DFT results

V₂C (space group #62)
functional: SevenNet-l3i5 (machine-learned potential)
formation energy: -0.54 eV/atom
lab value: V2C (phase not stated): formation enthalpy = -0.5096 eV/atom (298 K)

Pb₃Cd₃S₂Se₄ (space group #164)
functional: PET-OMat-S (machine-learned potential)
formation energy: -0.51 eV/atom

Zr₃Co₄Ge₄ (space group #71)
functional: r²SCAN
density of states within about 0.4 eV of the Fermi level: 0.679 states/eV per atom

Al₆BAs₇ (space group #160)
functional: GW (G0W0@r2SCAN)
computed smallest direct gap: 1.247 eV

Ta₅W₂ (space group #166)
functional: GGA-PBEsol
lowest optical phonon at the zone centre (negative if imaginary): 110.3 cm⁻¹

RhCo₆Pt (space group #187)
functional: r²SCAN
formation energy: -0.07 eV/atom

Os2Au5Si (space group Pbam)
functional: PET-OMat-S (machine-learned potential)
bulk modulus: 171 GPa

PtNiAl₂ (space group #225)
functional: revTPSS
density of states within about 0.4 eV of the Fermi level: 0.413 states/eV per atom

H₄FeO₂Br₂ (space group #12), ↑↓↑↓ spin order
functional: DFT-LDA
computed band gap: 0.00 eV

LiHfPtGa (space group #216)
functional: HSE
formation energy: -0.97 eV/atom

NiTaNb2W4 (space group C2/m)
functional: r²SCAN
lattice constant a: 5.512 Å
lattice constant b: 9.022 Å
lattice constant c: 5.497 Å
density: 14.99 g/cm³
mean distance to the nearest neighbour: 2.747 Å
β of the conventional cell: 109.8 °

TaW₂S₄Se₂ (space group #156), (0001) biaxial strain, ε∥ = +2.25%, ε⊥ = 0
functional: r2SCAN+D3(BJ)
mean distance to the nearest neighbour: 2.486 Å
shortest distance from S to its first shell of neighbours: 2.445 Å
longest distance from S to its first shell of neighbours: 2.446 Å